## La3Ru intermetallic (Pnma, orthorhombic), Cu_Ru center, 1 in 8
HSE06 hybrid DFT results
density of electronic states g(E) within roughly 0.4 eV on either side of the Fermi level: 0.912 states/eV per atom